Simulation summary

At the r²SCAN ΔSCF on r²SCAN+rVV10 geometries level, an O atom (in C13H17HfO4; bonded to 2 O) of the adsorbed product of the step O-Hf(MeCp)2(OMe)* + O3 → O-Hf(MeCp)(OMe)(MeCpO3)* (earlier: Hf(MeCp)2Me(OMe) binds at O-H and loses Me as CH4) on α-cristobalite SiO2(101) with 4.9 single silanols per nm² (coverage 0.61 per nm²) (remark: not checked against measurements; the product may have lower forms) shows an initial-state part of the O 1s shift (relative to O bonded to 2 O in gaseous O3) of -4.67 eV.

At the r²SCAN ΔSCF on r²SCAN+rVV10 geometries level, an O atom (bonded to C) of intact adsorbed CO on hydroxylated (-111) surface of monoclinic HfO2 with 2.3 terminal and 2.3 bridging OH groups per nm² (adsorbate coverage of 0.76 per nm²) (remark: not checked against measurements) shows an initial-state contribution to the oxygen 1s chemical shift from oxygen bonded to carbon in CO vapour of 0.54 eV.